formula  space group  case  theory  remark  result
SiO2-on-silicon system with (001) substrate orientation  -  mean line of the regular Si atoms inside the amorphous SiO2 in a stack  HSE06 ΔSCF  one small model of the interface; the frozen core made Si's shifts 12% too large in test molecules; includes this model's interface dipole  core-level shift (CLS) of Si 2p from its mean binding energy at interior sites of the silicon layer 4.09 eV
nitrided SiO2/4H-SiC (polar faces)  -  Si atom (bonded to 4 O at 1.60 to 1.63 Å; 4.6 Å from the defect's centre; 4.9 Å into the amorphous SiO2 from the interface at the Si face (0001) of 4H-SiC) at interstitial H (charge +1; 1.6 Å into the amorphous SiO2 from the interface at the Si face (0001) of 4H-SiC) in a stack  PBEsol ΔSCF on HSE06 geometries  atoms' shifts narrowly missed their lab check; one small model of the interface; the frozen core made Si's shifts 12% too large in test molecules  ΔEB(Si 2p) relative to the same atom in the defect-free system 0.19 eV; initial-state part of the defect-induced Si 2p BE shift (same atom, with vs. without the defect) 0.21 eV; final-state relaxation contribution to the Si 2p BE shift vs. the same atom with no defect -0.02 eV
diamond cubic Si  Fd-3m  As on Si's site next to interstitial N, charge 0, atom: Si with 3 Si at 2.35 to 2.37 Å and 1 As at 2.42 Å, 2.4 Å from the defect  HSE06 ΔSCF on r²SCAN geometries  such values missed their lab check; one k-point can split like atoms by about 0.3 eV; the frozen core may make Si's shifts 10 to 20% too large  Si 2p core-level shift relative to the perfect crystal 0.37 eV